DFT results

| crystal | space group | theory | exfoliation energy without layer relaxation [meV/Å^2] | interlayer d-spacing of the bulk [Å] | shortest interlayer contact distance d_min [Å] |
|---|---|---|---|---|---|
| KAl2(PO4)2(OH)·4H2O | Pba2, #32 | r2SCAN+rVV10 | 254.6 | 5.45 | 1.68 |